Computed values

With DFT (r2SCAN), we obtain for the Zr-Cu pair (Zr(Hf)–Cu(i)) in m-hafnium oxide (net charge +1 e) (remark: such values missed their lab check, which had only other elements) an initial-state Hf 4f binding-energy shift from the perfect crystal (one atom 3.1 Å from the defect's centre) of 0.30 eV, an initial-state Hf 4f binding-energy shift from the perfect crystal (one atom 3.2 Å from the defect's centre) of 0.31 eV, an initial-state Hf 4f binding-energy shift from the perfect crystal (one atom 3.3 Å from the defect's centre) of 0.13 eV and an initial-state Hf 4f binding-energy shift from the perfect crystal (one atom 4.1 Å from the defect's centre) of 0.28 eV.